## h-boron nitride, C$_{B}$-C$_{N}$, at the measured lattice, charge +1, spin 1/2, about C2v symmetry, nucleus: B with 3 N at 1.43 to 1.51 Å, 2.85 Å from the atom with the most spin, mean of 2 alike
HSE results
e²qQ/h for ¹¹B: 3.58 MHz
EFG asymmetry parameter η: 0.38
site spin magnetisation (Voronoi-cell integration): 0.005 electrons
p contribution to the site's PAW-sphere spin magnetisation: 0.003 electrons